Simulation summary

At the GGA-PBEsol level, cubic Ba2RuSnO6 (space group Fm-3m) shows a formation energy of -2.0 eV/atom.
According to WC, cubic Ta3SiGe4 (space group P-43m) has a density of states within about 0.2 eV of the Fermi level of 0.672 states/eV per atom.
At the r2SCAN+rVV10 level, hexagonal VMoSe4 (space group P-6m2) (remark: doubtful: it includes the strain energy of another functional's geometry) shows a formation energy of -0.8 eV/atom.
At the rev-vdW-DF2 level, hexagonal B2NP (space group P-6m2) shows a lattice constant a of 2.922 Å, a lattice constant c of 6.682 Å, a density of 2.238 g/cm³ and a mean distance to the nearest neighbour of 1.687 Å.
According to r²SCAN, Zr3Mo3C2N4 (space group P-3m1) has a formation energy of -0.5 eV/atom.
According to HSE06@PBE, S (space group R-3) has a calculated band gap of 2.9 eV. Measurements on S (native sulfur, Fddd) find a band gap of 2.6 eV (approximate).
According to LAK, double perovskite barium indium tantalate (remark: doubtful) has a hole mass (harmonic mean over directions) of 1.404 m_e.
At the HSE06@PBE level, CaC2-type barium dioxide (+1% biaxial strain in the (110) plane) shows a calculated smallest direct gap of 3.982 eV.